| formula | symmetry | case | functional | remark | ⁶⁹Ga principal hyperfine coupling constant (smallest in magnitude) [MHz] | middle principal value of A(⁶⁹Ga) by magnitude [MHz] | gallium-69 hyperfine parameter along the principal axis of strongest coupling [MHz] |
|---|---|---|---|---|---|---|---|
| hexagonal GaN | - | arsenic incorporated on the nitrogen sublattice complexed with calcium incorporated on the gallium sublattice, charge 0, spin 1/2, about C3v symmetry, nucleus: Ga with 4 N at 1.92 to 2.02 Å, 5.06 Å from the atom with the most spin, mean of 3 alike | hybrid DFT (HSE06) | the isotropic part lacks core polarization | -2.63 | -5.50 | -5.58 |
| sapphire (Al2O3) | - | gallium incorporated on the aluminum sublattice complexed with zinc incorporated on the aluminum sublattice, charge +1, spin 1, about C1 symmetry, nucleus: Ga with 6 O at 1.88 to 2.08 Å, part of the defect, 4.92 Å from the atom with the most spin | hybrid DFT (HSE06) | HSE06, which gave the structure, may spread the hole too far; the isotropic part lacks core polarization | -13.7 | -15.3 | -15.5 |
| β-Ga2O3 | C2/m | Li on Ga's site next to Ti on Ga's site, charge 0, spin 1/2, on the Ga site with 4 O at a mean 1.84 Å and the Ga site with 6 O at a mean 2.00 Å, about C1 symmetry, nucleus: Ga with 4 O at 1.83 to 1.86 Å, 3.31 Å from the atom with the most spin | hybrid DFT (HSE06) | the isotropic part lacks core polarization | -14.4 | -15.8 | -16.1 |
| zinc-blende GaP | F-43m | Mg on Ga's site next to Zn on Ga's site, charge -1, spin 1/2, about Cs symmetry, nucleus: Ga with 4 P at 2.32 to 2.37 Å, 2.32 Å from the atom with the most spin, mean of 2 alike | hybrid DFT (HSE06) | probably depends on the cell's size; the isotropic part lacks core polarization | -44.1 | -44.9 | -47.7 |
| rock-salt MgO | - | gallium incorporated on the magnesium sublattice complexed with interstitial hydrogen, charge +1, spin 1/2, about C4v symmetry, nucleus: Ga with 1 H at 1.70 Å and 5 O at 1.85 to 2.12 Å, part of the defect, 1.7 Å from the atom with the most spin | hybrid DFT (HSE06) | this charge is never the stable one; the isotropic part lacks core polarization | 4086 | 4086 | 4292 |
| ZB GaAs | - | arsenic-on-gallium antisite defect complexed with a gallium-on-arsenic antisite defect, charge +1, spin 1/2, about Cs symmetry, nucleus: Ga with 3 As at 2.43 to 2.48 Å and 1 Ga at 2.49 Å, 2.49 Å from the atom with the most spin, mean of 2 alike | hybrid DFT (HSE06) | probably depends on the cell's size; sensitive to the k-mesh; the isotropic part lacks core polarization | 162 | 166 | 287 |